the reaction BH2Cl* → BH2* + Cl* on Mo(111)
functional: RPBE//rev-vdW-DF2
remark: not checked against measurements
reaction energy (each species adsorbed separately): -1.06 eV

Ir(CH₂CHCH₂)(CO)₃* + H* → Ir(CO)₃* + CH₃CHCH₂* on Ir(211)
functional: RPBE//rev-vdW-DF2
remark: this method puts whole depositions too far uphill
reaction energy (each species adsorbed separately): -2.07 eV

surface reaction MoO₂Br₂(ads) + SiCl₃(ads) → MoO₂Br(ads) + SiBrCl₃(ads) on Si-terminated Mo₃Si(110)
functional: optB88-vdW//rev-vdW-DF2
remark: this method puts whole depositions too far uphill; an adsorbed state has a lower form, perhaps behind a barrier
reaction energy (each species adsorbed separately): 1.38 eV

BHOC(CF₃)(CHC(CF₃)(O))_ad → hfac_ad + BH_ad at the rhodium (111) surface, hfac: hexafluoroacetylacetonate
functional: r²SCAN+rVV10//rev-vdW-DF2
remark: not checked against measurements; the slab's lower magnetic state isn't used
reaction energy (each species adsorbed separately): 0.67 eV

W (110), bare, reaction Hf(MeCp)2Me2 → Hf(MeCp)2Me* + Me* (Hf(MeCp)2Me2 = dimethylbis(methylcyclopentadienyl)hafnium), 1.13 nm² cell
functional: rev-vdW-DF2//r²SCAN+rVV10
remark: not checked against measurements
reaction energy (from the separated reactants to the adsorbed products, with the surface annealed): -4.12 eV

fluorine-doped silicate glass (SiOF) with 7 at% F (Si₃₆F₈O₆₈ supercell), reaction Si-O + H2 → Si-H + H-O of one molecule with one Si-O bond, at one 1.62 Å bond picked as typical, with the attacked Si bonded to 4 O, and the leaving O to 2 Si at an angle of 150° to the bond
functional: rev-vdW-DF2 on r²SCAN+rVV10 geometries
remark: the same calculation in r2SCAN+rVV10 missed its lab check on reaction energies; the glass is a bond-switching model
reaction energy (from the free gas and the empty glass, negative if favourable): 1.16 eV

dissociation of C₂H₅* into C₂H₄* and H* on the Al-terminated RuAl(100) surface precovered with 9.3 Al atoms/nm², 1.07 nm² cell
functional: rev-vdW-DF2
remark: not checked against measurements
reaction energy (each species adsorbed separately): 0.44 eV

cyclo[CH(O)CHCHCHCHCH]* + * → cyclo[CCH(O)CHCHCHCH]* + H* over Ru(101̄1)
functional: r²SCAN+rVV10//rev-vdW-DF2
remark: not checked against measurements
reaction energy (each species adsorbed separately): 0.05 eV

hydrogenated amorphous silicon carbonitride (SiCN:H) with 39% H (modelled as Si36N22C28H54), reaction Si-C + H2 → Si-H + H-C of one molecule with one Si-C bond, at one 1.92 Å bond picked for a low transition state, with the attacked Si bonded to 2 N and 2 C, and the leaving C to 1 H and 3 Si at angles of 93°, 102° and 146° to the bond
functional: rev-vdW-DF2 on r²SCAN+rVV10 geometries
remark: the same calculation in r2SCAN+rVV10 missed its lab check on reaction energies; the glass is a bond-switching model
reaction energy (from the free gas and the empty glass, negative if favourable): -0.15 eV

a-Al₂O₃ with a surface OH coverage of 7.2 per nm², reaction O-H* + Ru(EtCp)(dmpd) → O-Ru(dmpd)* + EtCpH (Ru(EtCp)(dmpd) = (2,4-dimethylpentadienyl)(ethylcyclopentadienyl)ruthenium), 1.11 nm² cell
functional: r²SCAN+rVV10
remark: not checked against measurements; one patch of a glass that a learned potential made; the slab has a lower form
reaction energy (from the separated reactants to the adsorbed products): 0.23 eV
reaction energy (from the separated reactants to the separated products): 1.53 eV
desorption energy of the gaseous product: 1.31 eV

reaction Ni(acac)* + O* → Ni* + CH3C(O)2CHC(CH3)O* on Ni(111), acac: acetylacetonate
functional: RPBE//rev-vdW-DF2
remark: this method puts whole depositions too far uphill
reaction energy (each species adsorbed separately): 2.31 eV

reaction Hf(N(CH3)2)N* → Hf(N(CH3)2)* + N* on Hf/N-terminated HfN(100)
functional: RPBE//rev-vdW-DF2
remark: this method puts whole depositions too far uphill; the program warned about an electronic state
reaction energy (each species adsorbed separately): 2.74 eV

otherwise clean Ge(001) 2×1 surface with one substitutional C atom dimerised with the first atom, reaction Cl* + H* → HCl(g) (recombinative desorption) at neighbouring atoms of two dimers in one row (Ge-Cl and Ge-H), 2.56 nm² cell
functional: rev-vdW-DF2//r²SCAN+rVV10
remark: not checked against measurements; its electronic state is in doubt
reaction energy (to the separated products): 1.27 eV
reaction energy (to the adsorbed products, before desorption): 1.17 eV

the reaction Al(CH3)Br* → Al(CH3)* + Br* on Al-terminated γ-TiAl(110)
functional: rev-vdW-DF2
remark: this method puts whole depositions too far uphill
reaction energy (each species adsorbed separately): 0.06 eV

otherwise hydrogen-terminated Si(110) surface, reaction I* + H* → HI(g) (recombinative desorption) at two bonded surface atoms (Ge-I and Ge-H), 1.25 nm² cell
functional: HSE06-D3(BJ)//r²SCAN+rVV10 with a CCSD(T) cluster correction
remark: not checked against measurements
reaction energy (to the separated products): 2.56 eV
reaction energy (to the adsorbed products, before desorption): 2.09 eV
desorption energy of the gaseous product: 0.47 eV

amorphous Si₃N₄ surface with 4.3 NH₂ nm⁻² and 4.3 NH nm⁻², reaction N-H* + MoO2Cl2 → N-MoO2Cl* + HCl at a full inhibitor layer of CF3C2H4SH (bound by CF3C2H4SH + NH2* → C3H4SF3* + NH3; 3.4 per nm²), 1.16 nm² cell
functional: ωB97M-V//r²SCAN+rVV10
remark: not checked against measurements; its edge-sharing tetrahedra may be unusually reactive; one patch of a glass that a learned potential made; the separated products may be too high; the slab has a lower form
reaction energy (from the separated reactants to the separated products): 0.86 eV

amorphous SiBCN with 8% H (modelled as Si28B24N54C8H10), reaction B-C + HF → B-F + H-C of one molecule with one B-C bond, lowest found in a search over such bonds
functional: r²SCAN+rVV10
remark: this method missed its lab check on reaction energies; the glass is a bond-switching model; this glass's gap and easiest reactions may be those of defects
reaction energy (from the free gas and the empty glass, negative if favourable): -2.40 eV

a-SiO₂ with a surface OH coverage of 4.1 per nm², reaction O-H* + Hf(NEtMe)4 → O-Hf(NEtMe)3* + HNEtMe (Hf(NEtMe)4 = tetrakis(ethylmethylamido)hafnium) at a full inhibitor layer of acetic acid (bound by AcOH + OH* → C2H3O2* + H2O; 3.4 per nm²), less one molecule per cell,, 1.45 nm² cell
functional: r²SCAN+rVV10
remark: not checked against measurements; one patch of a glass that a learned potential made; the slab has a lower form
reaction energy (from the separated reactants to the adsorbed products): -2.20 eV

bond cleavage in TaNBr₃* yielding TaNBr₂* + Br* on ε-TaN(101̄1) terminated by N atoms
functional: optB88-vdW//rev-vdW-DF2
remark: this method puts whole depositions too far uphill
reaction energy (each species adsorbed separately): -0.66 eV

cyclo[CCCHCHCH](a) → CCHCHCHC(a) step on a NiAl(110) slab with mixed Al–Ni termination
functional: r²SCAN+rVV10//rev-vdW-DF2
remark: not checked against measurements
reaction energy (each species adsorbed separately): -0.18 eV

hydroxylated m-ZrO₂(1̄11) with 4.5 bridging OH/nm², reaction O-H* + MoO2Cl2 → O-MoO2Cl* + HCl at a full inhibitor layer of aniline (bound by aniline + OH* → C6H6N* + H2O; 2.3 per nm²), less one molecule per cell,, 1.33 nm² cell
functional: HSE06-D3(BJ)//r²SCAN+rVV10
remark: not checked against measurements
reaction energy (from the separated reactants to the separated products): -1.00 eV

amorphous HfO2 with 6.7 OH per nm², reaction MoF6 → MoF5* + F* (with one of the surface's O pulled off it and onto the Mo in the product's settled form), 1.19 nm² cell
functional: HSE06-D3(BJ)//r²SCAN+rVV10
remark: not checked against measurements; one patch of a glass that a learned potential made; other bonds change too
reaction energy (from the separated reactants to the adsorbed products, with the surface annealed): -3.33 eV

the reaction RhCl(CO)* → Rh(CO)* + Cl* on Al/Rh-terminated RhAl(110)
functional: rev-vdW-DF2
remark: this method puts whole depositions too far uphill
reaction energy (each species adsorbed separately): 0.32 eV

borosilicate glass with four B to 15 Si (modelled as Si30B8O72), reaction Si-O + H2O → Si-OH + H-O of one molecule with one Si-O bond, at one 1.63 Å bond picked as typical, with the attacked Si bonded to 4 O, and the leaving O to 2 Si at an angle of 124° to the bond
functional: PBE0-D3(BJ) on r²SCAN+rVV10 geometries
remark: the same calculation in r2SCAN+rVV10 missed its lab check on reaction energies; the glass is a bond-switching model
reaction energy (from the free gas and the empty glass, negative if favourable): 0.31 eV

Si(100)-(2×1) passivated with one F per dimer atom (two per dimer), etch step (*Si)GeF3 + F(g) → *Si• + GeF4(g) (F• breaking the last Ge-Si back bond, from the Ge side; once the site has reacted with 2 F2; Ge in place of the reacting Si atom), 1.18 nm² cell
functional: HSE06-D3(BJ)//r²SCAN+rVV10 with a ωB97M-V cluster correction
remark: not checked against measurements
reaction energy (from the separated reactants to the separated products): -2.75 eV

Nb(110) with 3.3 Cl per nm² on its terrace, etch step *NbCl2 + *Cl → NbCl3(g) (the Nb is an adatom, and takes Cl from the terrace), 1.23 nm² cell
functional: RPBE//r²SCAN+rVV10
remark: not checked against measurements
reaction energy (to the adsorbed products, before desorption): 0.37 eV
reaction energy (to the adsorbed product in its lowest form found): 0.26 eV

reaction ScCp2* + H* → Sc(Cp)* + CpH* on Al/Sc-terminated Al3Sc(111)
functional: RPBE//rev-vdW-DF2
remark: this method puts whole depositions too far uphill
reaction energy (each species adsorbed separately): 0.61 eV

Ti(NH₂)(HF)F* formation from Ti(NH₃)F₂* on N/Ti-terminated TiN(100)
functional: r²SCAN+rVV10//rev-vdW-DF2
remark: this method puts whole depositions too far uphill
reaction energy (each species adsorbed separately): 1.43 eV

bare Cu(111), reaction MoO2Cl2 → MoO2Cl* + Cl* at a full inhibitor layer of acetic acid (bound by AcOH → C2H3O2* + ½ H2; 6.7 per nm²), less one molecule per cell,, 1.48 nm² cell
functional: rev-vdW-DF2//r²SCAN+rVV10
remark: not checked against measurements; the inhibitors move aside, over an unknown barrier
reaction energy (from the separated reactants to the adsorbed products): -0.78 eV

Mo(NH)Cl₄_ads + H_ads → Mo(NH)Cl₃_ads + HCl_ads on Mo₂N(001) (β phase, Mo/N-terminated)
functional: optB88-vdW//rev-vdW-DF2
remark: this method puts whole depositions too far uphill; the program warned about an electronic state
reaction energy (each species adsorbed separately): 1.23 eV

surface decomposition of SiH₃I* to SiH₃* + I* on the Si termination of NiSi₂(111)
functional: RPBE//rev-vdW-DF2
remark: not checked against measurements
reaction energy (each species adsorbed separately): -0.88 eV

TiSi₂O₆ in non-crystalline form, reaction Ti-O + H2O → Ti-OH + H-O of one molecule with one Ti-O bond, lowest found in a search over such bonds
functional: rev-vdW-DF2 on r²SCAN+rVV10 geometries
remark: the same calculation in r2SCAN+rVV10 missed its lab check on reaction energies; a learned potential made the glass; the search is unsure in glasses with a metal
reaction energy (from the free gas and the empty glass, negative if favourable): -1.34 eV